* Zr₆SiP₂ in P6̄2m: HSE06 lowest optical phonon at the zone centre (negative if imaginary) 127.9 cm⁻¹
* AgPdSn in F-43m: PBEsol lowest optical phonon at the zone centre (negative if imaginary) 126.3 cm⁻¹
* TiMo₈ in I4/mmm: PET-OMat-S (machine-learned potential) lowest optical phonon at the zone centre (negative if imaginary) 140.4 cm⁻¹
* Ba₃Ga₂Ge₂ in Immm: PBEsol lowest optical phonon at the zone centre (negative if imaginary) 49.60 cm⁻¹
* ordered Ba₀.₅Sr₀.₅Tl₂O₂ in P2/m: rVV10 lowest optical phonon at the zone centre (negative if imaginary) 33.59 cm⁻¹
* C₈H₇BrO₂ in P1̄, P = 4 GPa: rVV10 lowest optical phonon at the zone centre (negative if imaginary) 61.26 cm⁻¹
* Zr₃In₂Ga in P4/mmm: PBEsol lowest optical phonon at the zone centre (negative if imaginary) 77.46 cm⁻¹
* RhNi₃Ag₄ in R3m: PET-OMat-S (machine-learned potential) lowest optical phonon at the zone centre (negative if imaginary) 33.53 cm⁻¹
* Fe₃Pt₂ in P3̄m1: EAM (force field) lowest optical phonon at the zone centre (negative if imaginary) 106.2 cm⁻¹
* CaGaF5 in Immm: MACE-MPA-0 (machine-learned potential) lowest optical phonon at the zone centre (negative if imaginary) 30.22 cm⁻¹
* CsKOsO₄ in I4̄: MACE-MPA-0 (machine-learned potential) lowest optical phonon at the zone centre (negative if imaginary) 56.51 cm⁻¹
* FrRb₂Ag₃Sb₂ in R3̄m: PBEsol lowest optical phonon at the zone centre (negative if imaginary) 34.58 cm⁻¹
* V₅CrMn₆ in Immm: MACE-MPA-0 (machine-learned potential) lowest optical phonon at the zone centre (negative if imaginary) 153.4 cm⁻¹
* Cd₂SbPO₆ in Cmcm: PET-OMat-S (machine-learned potential) lowest optical phonon at the zone centre (negative if imaginary) -84.08 cm⁻¹
* C8H18N2O4 in C2/m, at 3 GPa: r2SCAN+D3(BJ) lowest optical phonon at the zone centre (negative if imaginary) -80.69 cm⁻¹
* GaVSe₄ in Pnc2: PET-OMAD-S (machine-learned potential) lowest optical phonon at the zone centre (negative if imaginary) 39.30 cm⁻¹
* Ta₅Al₃ in I4/mcm: PET-MAD-S 1.6 (machine-learned potential) lowest optical phonon at the zone centre (negative if imaginary) 34.98 cm⁻¹
* ZnTiH₆ in Fm3̄m: PET-MAD-S 1.6 (machine-learned potential) lowest optical phonon at the zone centre (negative if imaginary) -260.6 cm⁻¹
* UAu2 in P6/mmm: HSE06 (remark: not the ground state; doubtful: it relaxed to a cell whose proportions differ from the given one's by over 8%) lowest optical phonon at the zone centre (negative if imaginary) 70.21 cm⁻¹
* W₂AuSe₄ in Fd3̄m: PET-OMat-S (machine-learned potential) lowest optical phonon at the zone centre (negative if imaginary) -185.1 cm⁻¹
* C₈H₅ClN₄ in P1̄, P = 4.5 GPa: MACE-MPA-0+D3(BJ) (machine-learned potential) lowest optical phonon at the zone centre (negative if imaginary) 56.93 cm⁻¹
* TaW₅ in C2/m: EAM (force field) lowest optical phonon at the zone centre (negative if imaginary) 121.0 cm⁻¹
* HoSb2O4I in P4/mmm: MACE-MPA-0 (machine-learned potential) lowest optical phonon at the zone centre (negative if imaginary) 66.51 cm⁻¹
* Rh2ZnNiBi8 in I4/mmm: HSE06 lowest optical phonon at the zone centre (negative if imaginary) 40.75 cm⁻¹